Calculated properties

Compound & Functional & Remark & Mo-C distance in the transition state (breaking bond) [Å] & Magnitude of the transition state's imaginary frequency (rigid slab) [cm-1] & Net Bader charge on the adsorbate in the transition state [e] & Zero-point correction to the forward barrier [eV] \\
\hline
reaction Mo((CH3)3CN)2(CH3)Cl* → Mo((CH3)3CN)2Cl* + CH3* on Mo(110) & rev-vdW-DF2 & further bonds break past the saddle & 3.05 & 181 & -2.46 & -0.03 \\